{"compound": "[Cr(NH3)(OH)(H2O)4]²⁺(aq)", "system": "oct., spin mult. 4", "method": "B3LYP-D4/C-PCM with no outer waters", "highest harmonic wavenumber [cm-1]": 3804}